We ran HSEsol on HgHfPd [P4/nmm, tetragonal] (constrained to the MgHfPd lattice) and found that its calculated electronic band gap is 0.00 eV.